{"compound": "AuRh7", "space_group": "#225", "system": "-2.4% [110] uniaxial strain", "method": "DFT-r2SCAN", "DOS within ~0.2 eV of E_F [states/eV per atom]": 1.572, "energy relative to the unstrained structure [meV per atom]": 9.479, "uniaxial normal stress (compression negative) [GPa]": -9.443}
{"compound": "HfOs4Zn2Ge", "space_group": "#123", "method": "MACE-MPA-0 (machine-learned potential)", "E_form [eV atom⁻¹]": 0.0}
{"compound": "MgGaSiN3", "space_group": "#9", "system": "(001) plane strained biaxially by +1%", "method": "DFT-r2SCAN", "calculated minimum direct energy gap [eV]": 4.061}
{"compound": "TaV2Ge2", "space_group": "P4/mbm", "system": "+2% uniaxial strain along [100]", "method": "DFT-r2SCAN", "calculated energy band gap [eV]": 0.0}
{"compound": "GaBNSb", "space_group": "#156", "method": "r2SCAN+rVV10", "length of lattice vector a [Å]": 3.259, "unit-cell edge length c [Å]": 20.08, "mass density [g/cc]": 5.836, "nearest-neighbor distance averaged over all atoms [Å]": 1.993, "shortest bond length from Ga to its first coordination sphere [Å]": 1.906, "longest Ga bond length in the first coordination shell [Å]": 3.700}
{"compound": "Ni2Pd2Au3In2", "space_group": "#2", "system": "P-1 ordering, 43% unlike pairs", "method": "MACE-MPA-0 (machine-learned potential)", "mean atomic volume [Å3/atom]": 16}
{"compound": "Ga6BAs7", "space_group": "#160", "system": "using the Al6BAs7 cell parameters", "method": "DFT-HSE06", "calculated minimum direct energy gap [eV]": 0.636}
{"compound": "Hf3Zr3N2", "space_group": "R32", "system": "at 9 GPa", "method": "N12", "mean atomic volume [Å3/atom]": 16}
{"compound": "CIF3", "space_group": "#36", "method": "r2SCAN+D3(BJ)", "remark": "doubtful: two programs disagree under rev-vdW-DF2", "mean atomic volume [Å3/atom]": 19}
{"compound": "Pd2InBi3", "space_group": "#38", "method": "DFT-r2SCAN", "E_form [eV atom⁻¹]": -0.1}
{"compound": "Y2AuCd", "space_group": "#225", "method": "rev-vdW-DF2", "DOS within ~0.2 eV of E_F [states/eV per atom]": 0.812, "mean carrier speed at the Fermi energy [10⁵ m/s]": 3.884}
{"compound": "SrAuZn2Ga", "space_group": "#107", "method": "DFT-r2SCAN", "DOS within ~0.2 eV of E_F [states/eV per atom]": 0.450}
{"compound": "Ni2CoCuIn2", "space_group": "#156", "system": "(0001) plane strained biaxially by -3%", "method": "DFT-PBEsol", "ε_⊥ (normal to the (0001) plane) [%]": 2.481}
{"compound": "Sr2YFeO6", "space_group": "Fm-3m", "method": "DFT-r2SCAN", "calculated energy band gap [eV]": 0.7}
{"compound": "SbAs3Se6", "space_group": "P21/m", "method": "evGW@r2SCAN", "calculated minimum direct energy gap [eV]": 1.152}
{"compound": "Be4CdTe5", "space_group": "#119", "method": "WC", "remark": "doubtful: it includes the strain energy of another functional's geometry", "E_form [eV atom⁻¹]": -0.3}
{"compound": "Zr3PtPdNiGa3", "space_group": "#189", "method": "DFT-r2SCAN", "mean atomic volume [Å3/atom]": 17}
{"compound": "Ti6CrSb2", "space_group": "#38", "system": "-1% [001] uniaxial strain", "method": "MACE-MPA-0 (machine-learned potential)", "remark": "doubtful: it relaxed to a cell whose proportions differ from the given one's by over 8%", "energy relative to the unstrained structure [meV per atom]": 0.565, "uniaxial normal stress (compression negative) [GPa]": -1.052}
{"compound": "SrTe3", "space_group": "#113", "method": "GLLB-SC", "calculated energy band gap [eV]": 1.3}
{"compound": "GaAlSbAs", "space_group": "Pmm2", "method": "DFT-PBEsol", "mean atomic volume [Å3/atom]": 26}
{"compound": "spinel ZnGa2O4", "space_group": "Fd-3m", "system": "+1% biaxial strain in the (001) plane", "method": "DFT-PBEsol", "effective mass of electrons [m_0]": 0.23}
{"compound": "Pb3CdSeTe3", "space_group": "Cm", "system": "+3% biaxial strain in the (001) plane", "method": "GLLB-SC", "remark": "doubtful", "effective mass of electrons [m_0]": 0.21}
{"compound": "Mg8Al", "space_group": "I4/mmm", "method": "PET-OMat-S (machine-learned potential)", "E_form [eV atom⁻¹]": 0.0}
{"compound": "Ag8Cu", "space_group": "#12", "system": "+4.5% biaxial strain parallel to (100), zero out-of-plane strain", "method": "PET-OMat-S (machine-learned potential)", "energy relative to the unstrained structure [meV per atom]": 36.82, "mean in-plane normal stress in the tension-positive convention [GPa]": 6.701}